According to MACE-MPA-0 (machine-learned potential), Ba3Lu2O7 (I4/mmm) (-1% biaxial strain in the (110) plane) has a strain energy E_s of 1.544 meV atom⁻¹ and a mean in-plane stress σ_∥ (positive = tensile) of -1.447 GPa.
According to DFT (PBEsol), TaV3Ga2C2 (P3m1) has an elastic constant C33 of 316.6 GPa, an elastic constant C44 of 151.2 GPa, a Poisson's ratio (Voigt–Reuss–Hill average) of 0.227, a polycrystalline longitudinal sound velocity of 6.584 km s⁻¹, a transverse wave speed c_T in a polycrystalline solid of 3.915 km s⁻¹ and a Debye temperature derived from elastic moduli of 559.9 K.
According to DFT-LDA, BaAuIn (P-6m2) has an elastic constant C13 of 34.39 GPa, an elastic constant C33 of 43.88 GPa, an elastic constant C44 of 20.23 GPa, a Poisson's ratio (Voigt–Reuss–Hill average) of 0.338, a polycrystalline longitudinal sound velocity of 2.884 km s⁻¹ and a transverse wave speed c_T in a polycrystalline solid of 1.427 km s⁻¹.
At the PBE0 level, Ca₂AuP (R3m) (constrained to the Ba₂AuP lattice) shows a calculated smallest direct gap of 2.476 eV.